Compound  Symmetry  Theory  Result
CsK2Bi2Br9  P321, trigonal  r²SCAN+rVV10  d_NN(Bi–Br) 2.74 Å; d_NN(K–Br) 3.63 Å; d_NN(Cs–Br) 3.74 Å
C14H20O5  P21  r²SCAN+rVV10  d_NN(H–O) 0.97 Å; d_NN(C–H) 1.08 Å; d_NN(C–O) 1.38 Å; shortest C–C distance 1.39 Å
YPt5Ge  P4/mmm, tetragonal  r²SCAN  d_NN(Pt–Ge) 2.53 Å; d_NN(Y–Pt) 2.86 Å
Cs3Cd2Br5Cl2  I4/mmm, tetragonal  r²SCAN+rVV10  d_NN(Cd–Cl) 2.57 Å; d_NN(Cd–Br) 2.75 Å; d_NN(Cs–Cl) 3.41 Å; d_NN(Cs–Br) 3.67 Å
Ba5Bi2  C2/c  r²SCAN+rVV10  d_NN(Ba–Bi) 3.54 Å
CuAl8  I4/mmm, tetragonal  r²SCAN  shortest Al–Al distance 2.72 Å; d_NN(Cu–Al) 2.75 Å
C10H8Cl2I2N2Pt  C2/c  r²SCAN+rVV10  d_NN(H–C) 1.08 Å; d_NN(N–C) 1.35 Å; shortest C–C distance 1.38 Å; d_NN(N–Pt) 2.01 Å; d_NN(C–I) 2.09 Å; d_NN(Pt–Cl) 2.30 Å
La2Mn2Co15  R-3m, rhombohedral  r²SCAN  shortest Co–Co distance 2.37 Å; shortest Mn–Mn distance 2.56 Å; d_NN(La–Co) 2.97 Å
Na2USiO6  P4_2/m, tetragonal  r²SCAN  d_NN(Si–O) 1.64 Å; d_NN(U–O) 1.83 Å; d_NN(Na–O) 2.12 Å
CaPdCuGe2  I-4m2  r²SCAN  d_NN(Cu–Ge) 2.47 Å; d_NN(Pd–Ge) 2.47 Å; d_NN(Ca–Ge) 3.23 Å
C13H12AlCl3N2  P-1, triclinic  r²SCAN+rVV10  d_NN(N–H) 1.02 Å; d_NN(H–C) 1.08 Å; d_NN(N–C) 1.32 Å; shortest C–C distance 1.39 Å; d_NN(N–Al) 1.87 Å; d_NN(Al–Cl) 2.13 Å
Cs2PbGeO4  Pmmn, orthorhombic  r²SCAN  d_NN(Ge–O) 1.75 Å; d_NN(Pb–O) 2.19 Å; d_NN(Cs–O) 3.09 Å
HgHI  C2  r²SCAN+rVV10  shortest H–H distance 0.74 Å; shortest Hg–Hg distance 2.62 Å; d_NN(Hg–I) 2.86 Å
Zr2IrGe2  C2/m, monoclinic  r²SCAN  d_NN(Ir–Ge) 2.46 Å; d_NN(Zr–Ge) 2.78 Å
Ba6Pd2AgAu  R3, rhombohedral  r²SCAN  d_NN(Ba–Pd) 3.21 Å; d_NN(Ba–Au) 3.29 Å; d_NN(Ba–Ag) 3.36 Å
Sb2O5  C2/c  r²SCAN  d_NN(Sb–O) 1.90 Å
Ag2Cr3NbS8  P1, triclinic  r²SCAN  d_NN(Nb–S) 2.33 Å; d_NN(Ag–S) 2.37 Å; d_NN(Cr–S) 2.37 Å
CrFeCo6  P-6m2  r²SCAN  shortest Co–Co distance 2.45 Å; d_NN(Cr–Co) 2.50 Å; d_NN(Fe–Co) 2.50 Å
Li3CuSe2  Ibam, orthorhombic  r²SCAN  d_NN(Cu–Se) 2.27 Å; d_NN(Li–Se) 2.56 Å
C14H14ClN3O  P-1, triclinic  r²SCAN+rVV10  d_NN(H–O) 0.99 Å; d_NN(H–N) 1.02 Å; d_NN(C–H) 1.08 Å; d_NN(C–N) 1.33 Å; d_NN(C–O) 1.37 Å; shortest C–C distance 1.38 Å
Ba3Sb2P  P-62m, hexagonal  r²SCAN+rVV10  shortest P–P distance 2.29 Å; shortest Sb–Sb distance 2.88 Å; d_NN(Ba–P) 3.24 Å
Ra2GdBiO6  R-3, rhombohedral  r²SCAN  d_NN(Bi–O) 2.11 Å; d_NN(Gd–O) 2.26 Å; d_NN(Ra–O) 3.07 Å
LaGd3V4O16  C222, orthorhombic  r²SCAN  d_NN(V–O) 1.71 Å; d_NN(Gd–O) 2.33 Å; d_NN(La–O) 2.44 Å
Cs6OTe2  Fm-3m, cubic  r²SCAN+rVV10  d_NN(Cs–O) 2.77 Å; d_NN(Cs–Te) 4.03 Å
Ba7Sr5W4N16  P2_1, monoclinic  r²SCAN  d_NN(W–N) 1.87 Å; d_NN(Sr–N) 2.54 Å; d_NN(Ba–N) 2.68 Å
Cs3La2TbSe6  C2/m, monoclinic  r²SCAN+rVV10  d_NN(Tb–Se) 2.91 Å; d_NN(La–Se) 3.02 Å; d_NN(Cs–Se) 3.58 Å
Y2Co3NiP4  P-4m2, tetragonal  r²SCAN  d_NN(Co–P) 2.20 Å; d_NN(Ni–P) 2.32 Å; d_NN(Y–P) 2.95 Å
C11H17Cl3O4  P2_1, monoclinic  r²SCAN+rVV10  d_NN(H–O) 0.99 Å; d_NN(C–H) 1.09 Å; d_NN(C–O) 1.22 Å; d_NN(C–Cl) 1.76 Å
Ru2Al  Cmcm  r²SCAN  d_NN(Ru–Al) 2.56 Å
La8Cu2Al  C2/m, monoclinic  r²SCAN  d_NN(La–Cu) 2.82 Å; d_NN(La–Al) 3.26 Å
Hf4RuRh3  P4/mmm  r²SCAN  d_NN(Hf–Rh) 2.81 Å; d_NN(Hf–Ru) 2.81 Å
Ti2Ni9Pt  P4/mmm, tetragonal  r²SCAN  d_NN(Ti–Ni) 2.50 Å; shortest Ni–Ni distance 2.52 Å; d_NN(Ni–Pt) 2.53 Å